First-principles data

| compound | symmetry | experimental value | theory | remark | result |
|---|---|---|---|---|---|
| tetragonal Li$_{2}$S$_{2}$ | P4$_{2}$/mnm, no. 136 | - | r2SCAN shifted to the HSE06 gap | - | RI (long-wavelength limit) 1.89; high-frequency dielectric constant 3.59; optical constant n at 589 nm 1.95; long-wavelength Δn 0.144; birefringence at a wavelength of 589 nm 0.153; Abbe number V$_{d}$ 23 |
| BiGa2RuO8 | Cmmm | - | r2SCAN shifted to the HSE06 gap | - | RI (long-wavelength limit) 2.77; high-frequency dielectric constant 7.68; optical constant n at 589 nm 3.24; long-wavelength Δn 0.634; birefringence at a wavelength of 589 nm 0.749; optical absorption edge at 1 μm⁻¹ (direct transitions only) 1.44 eV |
| CuRbS4Tb2 | No. 63 | - | r2SCAN shifted to the HSE06 gap | - | RI (long-wavelength limit) 2.36; high-frequency dielectric constant 5.57; optical constant n at 589 nm 2.53; long-wavelength Δn 0.129; birefringence at a wavelength of 589 nm 0.147; optical absorption edge at 1 μm⁻¹ (direct transitions only) 2.50 eV |
| TlAgMg2S4 | I-42m | - | r2SCAN shifted to the HSE06 gap | - | RI (long-wavelength limit) 2.36; high-frequency dielectric constant 5.58; optical constant n at 589 nm 2.75; long-wavelength Δn 0.034; birefringence at a wavelength of 589 nm 0.183; optical absorption edge at 1 μm⁻¹ (direct transitions only) 2.06 eV |
| orthorhombic FeMgGeO$_{4}$ | Imma, no. 74 | - | r2SCAN+U shifted to the HSE06 gap | - | RI (long-wavelength limit) 1.90; high-frequency dielectric constant 3.62; optical constant n at 589 nm 1.95; long-wavelength Δn 0.011; birefringence at a wavelength of 589 nm 0.017; optical absorption edge at 1 μm⁻¹ (direct transitions only) 3.67 eV |
| Ca6PN2Br3 | C2/m | - | r2SCAN shifted to the HSE06 gap | - | RI (long-wavelength limit) 2.17; high-frequency dielectric constant 4.73; optical constant n at 589 nm 2.30; long-wavelength Δn 0.004; birefringence at a wavelength of 589 nm 0.024; Abbe number V$_{d}$ 11 |
| SrAu2Br8 | I422 | - | r2SCAN+rVV10 shifted to the HSE06 gap | - | RI (long-wavelength limit) 2.37; high-frequency dielectric constant 5.60; optical constant n at 589 nm 3.01; long-wavelength Δn 0.362; birefringence at a wavelength of 589 nm 1.404; optical absorption edge at 1 μm⁻¹ (direct transitions only) 1.75 eV |
| α-LiSiON | - | - | r2SCAN shifted to the HSE06 gap | - | RI (long-wavelength limit) 1.76; high-frequency dielectric constant 3.11; optical constant n at 589 nm 1.78; long-wavelength Δn 0.045; birefringence at a wavelength of 589 nm 0.048; Abbe number V$_{d}$ 62 |
| orthorhombic Rb$_{2}$Se$_{2}$S | Cmc2$_{1}$, no. 36 | - | r2SCAN+rVV10 shifted to the HSE06 gap | - | RI (long-wavelength limit) 2.10; high-frequency dielectric constant 4.41; optical constant n at 589 nm 2.37; long-wavelength Δn 0.474; birefringence at a wavelength of 589 nm 0.705; optical absorption edge at 1 μm⁻¹ (direct transitions only) 2.13 eV |
| monoclinic VNbO$_{4}$ | P2$_{1}$/c, no. 14 | - | r2SCAN+U shifted to the HSE06 gap | - | RI (long-wavelength limit) 2.34; high-frequency dielectric constant 5.50; optical constant n at 589 nm 2.49; long-wavelength Δn 0.139; birefringence at a wavelength of 589 nm 0.209; optical absorption edge at 1 μm⁻¹ (direct transitions only) 2.64 eV |
| C3H10CdNO7P | Cc, No. 9 | - | r2SCAN+rVV10 shifted to the HSE06 gap | - | RI (long-wavelength limit) 1.63; high-frequency dielectric constant 2.64; optical constant n at 589 nm 1.64; long-wavelength Δn 0.037; birefringence at a wavelength of 589 nm 0.040; Abbe number V$_{d}$ 65 |
| rhombohedral ZrS$_{2}$ | R$\bar{3}$m, no. 166 | ZrS2 (P-3m1): refractive index 1.74 (at 589 nm, least principal value), electronic permittivity 9.23 (in the basal plane, infrared reflectivity) | r2SCAN+rVV10 shifted to the HSE06 gap | - | RI (long-wavelength limit) 2.82; high-frequency dielectric constant 7.96; optical constant n at 589 nm 3.27; long-wavelength Δn 0.402; birefringence at a wavelength of 589 nm 0.579; optical absorption edge at 1 μm⁻¹ (direct transitions only) 2.54 eV |
| monoclinic Ta$_{2}$Mn$_{4}$O$_{9}$ | Cc, no. 9 | - | r2SCAN+U shifted to the HSE06 gap | - | RI (long-wavelength limit) 2.10; high-frequency dielectric constant 4.43; optical constant n at 589 nm 2.17; long-wavelength Δn 0.038; birefringence at a wavelength of 589 nm 0.041; Abbe number V$_{d}$ 24 |
| monoclinic PdPbF$_{5}$ | C2/c, no. 15 | - | r2SCAN shifted to the HSE06 gap | - | RI (long-wavelength limit) 2.03; high-frequency dielectric constant 4.10; optical constant n at 589 nm 2.22; long-wavelength Δn 0.537; birefringence at a wavelength of 589 nm 0.919; optical absorption edge at 1 μm⁻¹ (direct transitions only) 3.09 eV |
| monoclinic AuSrNaSe$_{2}$ | P2/c, no. 13 | - | r2SCAN+rVV10 shifted to the HSE06 gap | - | RI (long-wavelength limit) 2.32; high-frequency dielectric constant 5.39; optical constant n at 589 nm 2.47; long-wavelength Δn 0.293; birefringence at a wavelength of 589 nm 0.358; Abbe number V$_{d}$ 12 |
| trigonal PuNiKF$_{6}$ | P312, no. 149 | - | r2SCAN+U shifted to the HSE06 gap | - | RI (long-wavelength limit) 1.45; high-frequency dielectric constant 2.10; optical constant n at 589 nm 1.46; long-wavelength Δn 0.036; birefringence at a wavelength of 589 nm 0.038; Abbe number V$_{d}$ 67 |
| monoclinic UScMg$_{2}$N$_{4}$ | P2/m, no. 10 | - | r2SCAN shifted to the HSE06 gap | - | RI (long-wavelength limit) 2.51; high-frequency dielectric constant 6.30; optical constant n at 589 nm 2.64; long-wavelength Δn 0.268; birefringence at a wavelength of 589 nm 0.322; optical absorption edge at 1 μm⁻¹ (direct transitions only) 2.81 eV |
| orthorhombic CoPS | Pmn2$_{1}$, no. 31 | - | r2SCAN shifted to the HSE06 gap | - | RI (long-wavelength limit) 3.76; high-frequency dielectric constant 14.1; optical constant n at 589 nm 4.58; long-wavelength Δn 0.167; birefringence at a wavelength of 589 nm 0.618; optical absorption edge at 1 μm⁻¹ (direct transitions only) 1.89 eV |
| monoclinic SrAgCsCl$_{4}$ | P2$_{1}$/m, no. 11 | - | r2SCAN+rVV10 shifted to the HSE06 gap | - | RI (long-wavelength limit) 1.72; high-frequency dielectric constant 2.96; optical constant n at 589 nm 1.74; long-wavelength Δn 0.044; birefringence at a wavelength of 589 nm 0.047; Abbe number V$_{d}$ 42 |
| elpasolite HoNaCs$_{2}$Cl$_{6}$ | - | - | r2SCAN+rVV10 shifted to the HSE06 gap | 4f levels left out | RI (long-wavelength limit) 1.68; high-frequency dielectric constant 2.81; optical constant n at 589 nm 1.70; Abbe number V$_{d}$ 46; optical absorption edge at 1 μm⁻¹ (direct transitions only) 6.83 eV; calculated E$_{onset}$ − E$_{g}$ 0.18 eV |
| tetragonal NbLaO$_{4}$ | I4$_{1}$/a, no. 88 | NbLaO4 (C2/c): refractive index 2.087 (at 589 nm, least principal value) | r2SCAN shifted to the HSE06 gap | - | RI (long-wavelength limit) 2.06; high-frequency dielectric constant 4.23; optical constant n at 589 nm 2.10; long-wavelength Δn 0.057; birefringence at a wavelength of 589 nm 0.062; Abbe number V$_{d}$ 37 |
| rhombohedral In$_{3}$MgTl$_{3}$Br$_{8}$ | R$\bar{3}$m, no. 166 | - | r2SCAN+rVV10 shifted to the HSE06 gap | - | RI (long-wavelength limit) 2.14; high-frequency dielectric constant 4.60; optical constant n at 589 nm 2.30; long-wavelength Δn 0.004; birefringence at a wavelength of 589 nm 0.005; optical absorption edge at 1 μm⁻¹ (direct transitions only) 2.50 eV |
| orthorhombic La$_{2}$RaH$_{8}$ | Immm, no. 71 | - | r2SCAN shifted to the HSE06 gap | - | RI (long-wavelength limit) 2.36; high-frequency dielectric constant 5.58; optical constant n at 589 nm 2.56; long-wavelength Δn 0.086; birefringence at a wavelength of 589 nm 0.166; optical absorption edge at 1 μm⁻¹ (direct transitions only) 2.93 eV |
| monoclinic Ac$_{2}$PmNa$_{3}$Te$_{6}$ | C2/m, no. 12 | - | r2SCAN+rVV10 shifted to the HSE06 gap | - | RI (long-wavelength limit) 2.53; high-frequency dielectric constant 6.41; optical constant n at 589 nm 2.82; long-wavelength Δn 0.118; birefringence at a wavelength of 589 nm 0.185; optical absorption edge at 1 μm⁻¹ (direct transitions only) 2.77 eV |
| tetragonal MnRb$_{3}$F$_{7}$ | P4/mbm, no. 127 | - | r2SCAN+U shifted to the HSE06 gap | - | RI (long-wavelength limit) 1.53; high-frequency dielectric constant 2.33; optical constant n at 589 nm 1.54; long-wavelength Δn 0.005; birefringence at a wavelength of 589 nm 0.005; Abbe number V$_{d}$ 47 |
| cubic Cs$_{3}$TeF | Pm$\bar{3}$m, no. 221 | - | r2SCAN+rVV10 shifted to the HSE06 gap | - | RI (long-wavelength limit) 1.97; high-frequency dielectric constant 3.87; optical constant n at 589 nm 2.08; Abbe number V$_{d}$ 11; optical absorption edge at 1 μm⁻¹ (direct transitions only) 3.18 eV; calculated E$_{onset}$ − E$_{g}$ 0.02 eV |
| K3Bi3US8 | R-3m | - | r2SCAN+rVV10 shifted to the HSE06 gap | - | RI (long-wavelength limit) 2.42; high-frequency dielectric constant 5.85; optical constant n at 589 nm 2.56; long-wavelength Δn 0.239; birefringence at a wavelength of 589 nm 0.297; optical absorption edge at 1 μm⁻¹ (direct transitions only) 2.95 eV |
| monoclinic PbLi$_{2}$NaF$_{8}$ | P2/m, no. 10 | - | r2SCAN shifted to the HSE06 gap | - | RI (long-wavelength limit) 1.54; high-frequency dielectric constant 2.37; optical constant n at 589 nm 1.57; long-wavelength Δn 0.179; birefringence at a wavelength of 589 nm 0.232; Abbe number V$_{d}$ 19 |
| tetragonal OsHg$_{2}$NaO$_{4}$ | I$\bar{4}$m2, no. 119 | - | r2SCAN+rVV10 shifted to the HSE06 gap | - | RI (long-wavelength limit) 2.05; high-frequency dielectric constant 4.20; optical constant n at 589 nm 2.16; long-wavelength Δn 0.141; birefringence at a wavelength of 589 nm 0.224; optical absorption edge at 1 μm⁻¹ (direct transitions only) 1.49 eV |
| trigonal Co$_{2}$NaRb$_{3}$Br$_{8}$ | P$\bar{3}$m1, no. 164 | - | r2SCAN+U+rVV10 shifted to the HSE06 gap | - | RI (long-wavelength limit) 1.70; high-frequency dielectric constant 2.88; optical constant n at 589 nm 1.73; long-wavelength Δn 0.033; birefringence at a wavelength of 589 nm 0.036; Abbe number V$_{d}$ 31 |
| monoclinic BiNaK$_{2}$F$_{6}$ | P2$_{1}$/c, no. 14 | - | r2SCAN shifted to the HSE06 gap+SOC | - | RI (long-wavelength limit) 1.54; high-frequency dielectric constant 2.37; optical constant n at 589 nm 1.56; long-wavelength Δn 0.006; birefringence at a wavelength of 589 nm 0.006; Abbe number V$_{d}$ 36 |
| NaLi2Mn(CO3)(PO4) | P-1 | - | r2SCAN+U shifted to the HSE06 gap | - | RI (long-wavelength limit) 1.59; high-frequency dielectric constant 2.53; optical constant n at 589 nm 1.60; long-wavelength Δn 0.070; birefringence at a wavelength of 589 nm 0.073; Abbe number V$_{d}$ 64 |